| Compound | Space group | Theory | V/N [Å3/atom] |
|---|---|---|---|
| Co₄Pd | I4/mmm, #139 | MEAM (force field) | 12 |
| Ta5Cr4Ni | P4/mmm | PET-OMat-S (machine-learned potential) | 15 |